{"formula": "Ti2ZrHfSi8", "sg": "Pm, no. 6", "case": "W_Ti center (site 1 of 2), 1 in 4", "xc": "r2SCAN meta-GGA", "unit-cell edge length a [angstrom]": 7.193, "b lattice parameter [angstrom]": 3.606, "c-axis length [angstrom]": 7.316, "⟨d⟩ from the doped site to its 10 NNs [angstrom]": 2.715, "lattice volume change on a per-atom basis [%]": -0.488}
{"formula": "211 MAX phase AlNb2C", "case": "Y_Nb center, 1 in 16", "xc": "r2SCAN+D3(BJ)-ATM+SOC", "average DOS within approximately ±0.4 eV of the Fermi level [states/eV per atom]": 0.343}
{"formula": "ordered Ba0.5Sr0.5Cl2", "sg": "R-3m, no. 166", "case": "(11-20) surface plane, 7.5 Å film", "xc": "HSE06 hybrid DFT", "calculated Eg (direct) [eV]": 5.659}
{"formula": "NbRb2I6", "sg": "Fm-3m, no. 225", "xc": "DFT (PBEsol)", "average DOS within approximately ±0.4 eV of the Fermi level [states/eV per atom]": 0.700}